Simulation summary

adsorbed Ru(PF3) on Ru(0001) with preadsorbed CO at 5.9 per nm², 1.02 nm² cell by r²SCAN+rVV10//rev-vdW-DF2 (remark: the same calculation in rev-vdW-DF2 missed its lab check on clean surfaces; a bond is so stretched that an adsorbate may be little more than its pieces; a ligand is bound by another atom than usual) => change in adsorption energy from the clean surface (positive if weaker) 0.43 eV
atomic I adsorbed on Ir(111) precovered with 1.9 (Cp) per nm², 1.61 nm² cell by RPBE//rev-vdW-DF2 (remark: the same calculation in rev-vdW-DF2 missed its lab check on clean surfaces; the layer has a lower arrangement that the search missed; the clean surface's cell may differ in width) => change in adsorption energy from the clean surface (positive if weaker) 0.36 eV
HCOO* on PhEt-covered Mo(321) (1.2 PhEt nm⁻²), 1.67 nm² cell, PhEt: ethylbenzene by RPBE//rev-vdW-DF2 (remark: the same calculation in rev-vdW-DF2 missed its lab check on clean surfaces; the clean surface's cell may differ in width) => change in adsorption energy from the clean surface (positive if weaker) 0.02 eV